Compound	Space group	System	Functional	Remark	Result
amorphous 1:3:6 indium-gallium-zinc oxide	-	O atom (bonded to 1 Ga and 2 Zn; 2.55 Å from the defect) at an O vacancy with one H 2.3 Å away (charge -1; as H on metal; the missing O was bonded to 1 Ga and 3 Zn; the metals nearest to the vacant site are Ga at 1.5 Å, Zn at 1.7 Å, Zn at 1.7 Å, Zn at 2.6 Å and In at 3.4 Å)	HSE06 on r²SCAN geometries	such values missed their lab check; a learned potential made the glass; metals trap two of the electrons, and in HSE06 such forms are almost never as stable as charge +1	quadrupole coupling C_Q of ¹⁷O 5.06 MHz
HfO$_{4}$Si	I4$_{1}$/amd	point defect Er$_\text{Si}$	DD-RSH-CAM	this charge state isn't settled	distance from the Er atom to its nearest neighbour, O (charge 0) 2.02 Å; displacement of the Er atom from the lattice site (charge 0) 0.51 Å; distance from the Er atom to its nearest neighbour, O (charge -1) 1.99 Å; displacement of the Er atom from the lattice site (charge -1) 0.00 Å
CH3CHCHC adsorbed on Al/Ru-terminated RuAl(110)	-	-	rev-vdW-DF2	-	shortest bond from adsorbate C to surface Ru 1.89 Å; shortest bond from adsorbate C to surface Al 2.43 Å; longest C-C bond length within the adsorbate 1.50 Å; longest C-H bond length within the adsorbate 1.10 Å
amorphous 3:1:2 indium-gallium-zinc oxide	-	O atom (of those within 4 Å) whose 1s level changes most at an O vacancy (charge 0)	r²SCAN with a full core hole	such values missed their lab check; a learned potential made the glass; some sites may ionize in a larger cell; some sites include a lasting rearrangement of the glass	centroid of the O K-edge absorption (over 528 to 548 eV, with 1 eV broadening, calibrated to ZnO's measured peak, mean over 24 sites) 538.48 eV; centroid of the O K-edge absorption (over 528 to 548 eV, with 1 eV broadening, calibrated to ZnO's measured peak, lowest of 24 sites) 538.12 eV; centroid of the O K-edge absorption (over 528 to 548 eV, with 1 eV broadening, calibrated to ZnO's measured peak, highest of 24 sites) 539.02 eV; scatter (1σ) of the centroid of the O K-edge absorption (over 24 sites) 0.20 eV; centroid of the O K-edge absorption (over 528 to 548 eV, with 1 eV broadening, calibrated to ZnO's measured peak, mean over the 5 sites where it's bonded to 3 In and 1 Zn) 538.45 eV; centroid of the O K-edge absorption (over 528 to 548 eV, with 1 eV broadening, calibrated to ZnO's measured peak, mean over the 5 sites where it's bonded to 1 In, 1 Ga and 2 Zn) 538.51 eV